Simulation summary

BaGe$_{2}$P$_{2}$ (space group P4$_{2}$mc), positive charge carriers (holes) / HSE06 with spin–orbit coupling / peak thermoelectric power factor per relaxation time at room temperature 5.4 ×10¹⁰ W/(m K² s) / peak thermoelectric power factor per relaxation time at 600 K 13 ×10¹⁰ W/(m K² s)
La-Ru-Ir compound La$_{6}$RuIr (space group R$\bar{3}$) / DFT (r2SCAN) / electric field gradient V$_{zz}$ at Ir 0.64 ×10²¹ V/m² / Ir quadrupolar asymmetry parameter η$_{Q}$ 0.00 / magnitude of the Ir quadrupole coupling constant 12.7 MHz / highest ν$_{NQR}$(Ir) 6.33 MHz